First-principles data

Formula & System & Functional & Remark & Result \\
\hline
MoO$_2$I$_2$(a) → MoO$_2$I(a) + I(a) on the Mo(321) surface with a preadsorbed hydrogen density of 10.8 atoms/nm² & surface cell area 1.11 nm² & harmonic transition-state theory on RPBE//rev-vdW-DF2 & the layer rearranges into a higher form than its reference, and a lower one may exist; it may split as it lands; may be too fast, as any rise to the separated fragments isn't counted & log10 of the forward rate constant in s⁻¹ at 200 °C 12.4; log10 of the forward rate constant in s⁻¹ at 300 °C 12.5; log10 of the forward rate constant in s⁻¹ at 400 °C 12.5 \\
reaction Ru(EtCp)(dmpd)* + O* → Ru(cyclo[C(CH2CH3)CCHCHCH])(dmpd)* + OH* on Ru(10-15) & dmpd: 2,4-dimethylpentadienyl & harmonic transition-state theory on optB88-vdW//rev-vdW-DF2 & the same calculation in rev-vdW-DF2 missed its lab check on barriers; the barrier may be far too high, as the path may not begin at the reactant's lowest pose & log10 of the forward rate constant in s⁻¹ at 200 °C, per site at unit coverages -2.3; log10 of the forward rate constant in s⁻¹ at 300 °C, per site at unit coverages 0.4; log10 of the forward rate constant in s⁻¹ at 400 °C, per site at unit coverages 2.3 \\
scission of surface-bound Hf(NH)F4 into surface-bound HfF4 and NH on the Hf/N termination of HfN(100) & - & harmonic transition-state theory on rev-vdW-DF2 & this method missed its lab check on barriers & log10 of the forward rate constant in s⁻¹ at 200 °C -12.0; log10 of the forward rate constant in s⁻¹ at 300 °C -7.6; log10 of the forward rate constant in s⁻¹ at 400 °C -4.6; log₁₀(k_−1/s⁻¹), reverse step, per site with θ = 1 for each reacting adsorbate, T = 300 °C 9.2 \\
reaction IrCp(CO)* → Ir(Cp)* + CO* on Ir(100) & - & harmonic transition-state theory on optB88-vdW//rev-vdW-DF2 & the same calculation in rev-vdW-DF2 missed its lab check on barriers; an adsorbate's ring lies on the surface, and has nearly left its metal; an earlier saddle may be higher & log10 of the forward rate constant in s⁻¹ at 200 °C 7.8; log10 of the forward rate constant in s⁻¹ at 300 °C 8.5; log10 of the forward rate constant in s⁻¹ at 400 °C 9.0 \\
cyclo[CH$_2$CHCHCHCHCHCHCH]* + * → cyclo[CCHCH$_2$CHCHCHCHCH]* + H* over Rh(100) & - & harmonic transition-state theory on rev-vdW-DF2 & this method missed its lab check on barriers & log10 of the forward rate constant in s⁻¹ at 200 °C 7.5; log10 of the forward rate constant in s⁻¹ at 300 °C 8.5; log10 of the forward rate constant in s⁻¹ at 400 °C 9.2; log₁₀(k_−1/s⁻¹), reverse step, per site with θ = 1 for each reacting adsorbate, T = 300 °C 8.9 \\
SiH$_3$N(CH$_3$)$_2$* → N(CH$_3$)$_2$* + SiH$_3$* on CoSi$_2$(111) with Si termination and a PF$_3$ precoverage of 1.8 per nm² & surface cell area 1.12 nm² & harmonic transition-state theory on rev-vdW-DF2 & this method missed its lab check on clean surfaces' barriers; a lower path may have been missed; may be too fast, as any rise to the separated fragments isn't counted & log10 of the forward rate constant in s⁻¹ at 200 °C 8.4; log10 of the forward rate constant in s⁻¹ at 300 °C 9.1; log10 of the forward rate constant in s⁻¹ at 400 °C 9.5 \\
reaction Sc(Me-amd)3* → Sc(CH3NC(CH3)NCH2)(Me-amd)2* + H* on Al/Sc-terminated Al3Sc(111) precovered with 10.3 Sc per nm² & 2.03 nm² cell, Me-amd: N,N'-dimethylacetamidinate & harmonic transition-state theory on RPBE//rev-vdW-DF2 & the surface itself rearranges; the barrier may be too high, as the path starts above the reactants' lowest state; may be too fast, as any rise to the separated fragments isn't counted & log10 of the forward rate constant in s⁻¹ at 200 °C 7.6; log10 of the forward rate constant in s⁻¹ at 300 °C 8.5; log10 of the forward rate constant in s⁻¹ at 400 °C 9.1 \\
loss of one Cl atom from adsorbed SiCl2CH3 to the surface, forming SiClCH3* and Cl*, on Si-terminated Mo5Si3(110) & - & harmonic transition-state theory on r2SCAN+rVV10//rev-vdW-DF2 & the same calculation in rev-vdW-DF2 missed its lab check on barriers & log10 of the forward rate constant in s⁻¹ at 200 °C 9.7; log10 of the forward rate constant in s⁻¹ at 300 °C 10.3; log10 of the forward rate constant in s⁻¹ at 400 °C 10.7; log₁₀(k_−1/s⁻¹), reverse step, per site with θ = 1 for each reacting adsorbate, T = 300 °C 2.9 \\
cleavage of one Cl atom from adsorbed SiH$_2$Cl to form SiH$_2$* and Cl* on the Sc/Si termination of ScSi(010) (axes chosen so that c < a < b) & - & harmonic transition-state theory on RPBE//rev-vdW-DF2 & - & log10 of the forward rate constant in s⁻¹ at 200 °C 12.3; log10 of the forward rate constant in s⁻¹ at 300 °C 12.3; log10 of the forward rate constant in s⁻¹ at 400 °C 12.3; log₁₀(k_−1/s⁻¹), reverse step, per site with θ = 1 for each reacting adsorbate, T = 300 °C 2.2 \\
reaction Mo(C6H6)* → Mo* + C6H6* on Mo/Si-terminated tetragonal MoSi2(110) & - & harmonic transition-state theory on optB88-vdW//rev-vdW-DF2 & the same calculation in rev-vdW-DF2 missed its lab check on barriers & log10 of the forward rate constant in s⁻¹ at 200 °C -5.9; log10 of the forward rate constant in s⁻¹ at 300 °C -2.5; log10 of the forward rate constant in s⁻¹ at 400 °C -0.1; log₁₀(k_−1/s⁻¹), reverse step, per site with θ = 1 for each reacting adsorbate, T = 300 °C 10.4 \\
scission of chemisorbed Ni(NO) into adsorbed Ni and adsorbed NO on Al-terminated NiAl(100) & - & harmonic transition-state theory on r2SCAN+rVV10//rev-vdW-DF2 & the same calculation in rev-vdW-DF2 missed its lab check on barriers & log10 of the forward rate constant in s⁻¹ at 200 °C 1.2; log10 of the forward rate constant in s⁻¹ at 300 °C 3.2; log10 of the forward rate constant in s⁻¹ at 400 °C 4.6; log₁₀(k_−1/s⁻¹), reverse step, per site with θ = 1 for each reacting adsorbate, T = 300 °C -7.3 \\
decomposition of CH$_2$CHCH* into CHCHCH* and H* over Ni/Si-terminated NiSi(010) (lattice constants ordered b < a < c) & - & harmonic transition-state theory on rev-vdW-DF2 & this method missed its lab check on barriers & log10 of the forward rate constant in s⁻¹ at 200 °C 4.0; log10 of the forward rate constant in s⁻¹ at 300 °C 5.7; log10 of the forward rate constant in s⁻¹ at 400 °C 6.9; log₁₀(k_−1/s⁻¹), reverse step, per site with θ = 1 for each reacting adsorbate, T = 300 °C 5.9 \\
reaction Ru(C6H6)(chd)* → Ru(chd)* + C6H6* on Al-terminated RuAl(100) precovered with 6.2 CH3 per nm² & 1.61 nm² cell, chd: 1,3-cyclohexadiene & harmonic transition-state theory on optB88-vdW//rev-vdW-DF2 & the same calculation in rev-vdW-DF2 missed its lab check on clean surfaces' barriers; may be too fast, as any rise to the separated fragments isn't counted & log10 of the forward rate constant in s⁻¹ at 200 °C -6.5; log10 of the forward rate constant in s⁻¹ at 300 °C -3.3; log10 of the forward rate constant in s⁻¹ at 400 °C -1.0; common logarithm of the reaction probability per surface collision from the gas phase at 300 °C, layer blocking not included -12.7 \\
the reaction Ti(CH3CH(CH3)O)4* + H* → Ti(CH3CH(CH3)O)3* + CH3CH(CH3)OH* on Si/Ti-terminated C54-TiSi2(131) (axes a < b < c) & - & harmonic transition-state theory on rev-vdW-DF2 & this method missed its lab check on barriers; the saddle is only one stage's, and another may be higher; DFT didn't follow the whole path & log10 of the forward rate constant in s⁻¹ at 200 °C, per site at unit coverages -2.0; log10 of the forward rate constant in s⁻¹ at 300 °C, per site at unit coverages 0.6; log10 of the forward rate constant in s⁻¹ at 400 °C, per site at unit coverages 2.5; log₁₀(k_−1/s⁻¹), reverse step, per site with θ = 1 for each reacting adsorbate, T = 300 °C -5.9 \\
cleavage of RuO$_4$* into RuO$_3$* and O* on CsCl-structured RuSi(110) with Ru/Si termination and 6.2 preadsorbed Cl per nm² & surface cell area 0.97 nm² & harmonic transition-state theory on RPBE//rev-vdW-DF2 & the surface itself rearranges; the layer rearranges into a higher form than its reference, and a lower one may exist; the saddle has no imaginary mode on a rigid slab; the search may have missed a lower arrangement of the layer; may be too fast, as any rise to the separated fragments isn't counted & log10 of the forward rate constant in s⁻¹ at 200 °C 12.8; log10 of the forward rate constant in s⁻¹ at 300 °C 12.9; log10 of the forward rate constant in s⁻¹ at 400 °C 12.9 \\
reaction Cu(acac)2* → Cu(CH3C(O)CHC(CH2)O)(acac)* + H* on Al-terminated θ-CuAl2(001) & acac: acetylacetonate & harmonic transition-state theory on optB88-vdW//rev-vdW-DF2 & the same calculation in rev-vdW-DF2 missed its lab check on barriers; the surface itself rearranges; it probably has a faster way to split & log10 of the forward rate constant in s⁻¹ at 200 °C 2.5; log10 of the forward rate constant in s⁻¹ at 300 °C 4.5; log10 of the forward rate constant in s⁻¹ at 400 °C 5.8 \\
the reaction CH2CH2N(CH2)CH2* → CH2CH2NCH2* + CH2* on Al-terminated Ni2Al3(10-11) & - & harmonic transition-state theory on optB88-vdW//rev-vdW-DF2 & the same calculation in rev-vdW-DF2 missed its lab check on barriers & log10 of the forward rate constant in s⁻¹ at 200 °C -0.7; log10 of the forward rate constant in s⁻¹ at 300 °C 1.9; log10 of the forward rate constant in s⁻¹ at 400 °C 3.7; log₁₀(k_−1/s⁻¹), reverse step, per site with θ = 1 for each reacting adsorbate, T = 300 °C -4.8 \\
RhCl(CO)$_2$(ads) → Rh(CO)$_2$(ads) + Cl(ads) over Cl-precovered (5.9 per nm²) Al/Rh-terminated RhAl(110) & surface cell area 1.01 nm² & harmonic transition-state theory on r2SCAN+rVV10//rev-vdW-DF2 & the same calculation in rev-vdW-DF2 missed its lab check on clean surfaces' barriers; an adsorbed state may be short-lived; the saddle has no imaginary mode on a rigid slab; may be too fast, as any rise to the separated fragments isn't counted & log10 of the forward rate constant in s⁻¹ at 200 °C 12.1; log10 of the forward rate constant in s⁻¹ at 300 °C 12.1; log10 of the forward rate constant in s⁻¹ at 400 °C 12.1 \\
reaction NiCp(NO)* → Ni(cyclo[CCHCHCHCH])(NO)* + H* on Si-terminated NiSi2(111) precovered with 15.6 Si per nm² & surface cell area 1.15 nm² & harmonic transition-state theory on optB88-vdW//rev-vdW-DF2 & the same calculation in rev-vdW-DF2 missed its lab check on clean surfaces' barriers; the surface itself rearranges; may be too fast, as any rise to the separated fragments isn't counted & log10 of the forward rate constant in s⁻¹ at 200 °C -7.7; log10 of the forward rate constant in s⁻¹ at 300 °C -4.1; log10 of the forward rate constant in s⁻¹ at 400 °C -1.6; log10 γ at 300 °C, γ = reaction probability per gas-surface collision -6.1 \\
reaction AlH* → Al* + H* on Al/Cu-terminated η2-CuAl(001) (axes b < c < a) & - & harmonic transition-state theory on r2SCAN+rVV10//rev-vdW-DF2 & the same calculation in rev-vdW-DF2 missed its lab check on barriers & log10 of the forward rate constant in s⁻¹ at 200 °C 4.7; log10 of the forward rate constant in s⁻¹ at 300 °C 6.2; log10 of the forward rate constant in s⁻¹ at 400 °C 7.2; log₁₀(k_−1/s⁻¹), reverse step, per site with θ = 1 for each reacting adsorbate, T = 300 °C 8.5 \\
reaction TaH(NH2)Cp2* → TaHCp2* + NH2* on N-terminated ε-TaN(10-11) & - & harmonic transition-state theory on rev-vdW-DF2 & this method missed its lab check on barriers; an adsorbate's ring lies on the surface, and has nearly left its metal & log10 of the forward rate constant in s⁻¹ at 200 °C 2.5; log10 of the forward rate constant in s⁻¹ at 300 °C 4.5; log10 of the forward rate constant in s⁻¹ at 400 °C 6.0; log₁₀(k_−1/s⁻¹), reverse step, per site with θ = 1 for each reacting adsorbate, T = 300 °C -6.9 \\